DFT results

DFT-r2SCAN predicts that a Ga atom (bonded to 5 O at 1.89 to 2.08 Å) in amorphous oxide of Ga and Zn in the atomic ratio 5:1 (quenched structure 8, no defects) (remark: such values missed their lab check; a learned potential made the glass) has a ⁷¹Ga quadrupole coupling constant (C_Q) of 18.7 MHz and an electric-field-gradient (EFG) asymmetry η of 0.66.

DFT-r2SCAN predicts that a Ga atom (bonded to 4 O; 3.97 Å from the defect) at interstitial H (charge -1; as a hydroxyl; nearest metals Ga at 2.5 Å, Zn at 2.7 Å, In at 2.7 Å, Ga at 3.0 Å and In at 3.0 Å) in amorphous indium gallium zinc oxide with an atomic ratio of In:Ga:Zn = 1:4:1 (remark: such values missed their lab check; a learned potential made the glass; it may ionize in a larger cell; metals trap two of the electrons, and in HSE06 such forms are almost never as stable as charge +1; includes a lasting rearrangement of the glass; the sign means little, as η is near 1) has a ⁷¹Ga quadrupole coupling constant (C_Q) of 20.3 MHz and an electric-field-gradient (EFG) asymmetry η of 0.90.

DFT-r2SCAN gives a Ga atom (bonded to 5 O; 3.31 Å from the defect) at an O vacancy (charge +2; the missing O was bonded to 3 Ga; nearest metals Ga at 1.4 Å, Ga at 2.0 Å, Ga at 2.3 Å, Ga at 2.7 Å and Ga at 3.3 Å) in amorphous Ga2O3 (remark: such values missed their lab check; a learned potential made the glass) a ⁷¹Ga quadrupole coupling constant (C_Q) of -18.3 MHz and an electric-field-gradient (EFG) asymmetry η of 0.69.

DFT-r2SCAN gives a Ga atom (bonded to 5 O; 2.34 Å from the defect) at interstitial H (charge -1; as H on metal; nearest metals Ga at 1.5 Å, In at 2.3 Å, Ga at 2.3 Å, Ga at 3.5 Å and Ga at 3.5 Å) in amorphous In-Ga oxide (In:Ga = 1:5) (remark: such values missed their lab check; a learned potential made the glass; usually not the lowest form at this charge; includes a lasting rearrangement of the glass) a ⁷¹Ga quadrupole coupling constant (C_Q) of 14.6 MHz and an electric-field-gradient (EFG) asymmetry η of 0.80.

DFT-r2SCAN gives a Ga atom (bonded to 4 O; 3.88 Å from the defect) at interstitial H (charge -1; as H on metal; nearest metals Ga at 1.6 Å, Zn at 1.9 Å, Ga at 3.0 Å, Ga at 3.3 Å and Ga at 3.6 Å) in amorphous oxide of Ga and Zn in the atomic ratio 2:1 (remark: such values missed their lab check; a learned potential made the glass; usually not the lowest form at this charge; includes a lasting rearrangement of the glass) a ⁷¹Ga quadrupole coupling constant (C_Q) of 17.1 MHz and an electric-field-gradient (EFG) asymmetry η of 0.36.

LAK on r2SCAN geometries gives a Ga atom (bonded to 4 O; 2.56 Å from the defect) at an O vacancy holding one H (charge +1; as H on metal; the missing O was bonded to 1 In and 2 Ga; nearest metals Ga at 1.7 Å, In at 2.0 Å, Ga at 2.6 Å, Ga at 3.3 Å and In at 3.4 Å) in amorphous oxide of In and Ga in the atomic ratio 1:2 (remark: such values missed their lab check; a learned potential made the glass) a ⁷¹Ga quadrupole coupling constant (C_Q) of 32.8 MHz.